DFT results

Crystal	Space group	Theory	Onset of direct absorption at 1 per μm [eV]	Calculated onset above band gap [eV]	Onset of direct absorption at 10 per μm [eV]	Direct absorption at 589 nm [per μm]	Efficiency of an ideal solar cell 0.5 μm thick by direct absorption [%]
K3SrMg2Cl9	P-3m1	r²SCAN+rVV10 shifted to the HSE06 gap	6.55	0.44	7.43	0.00	0.0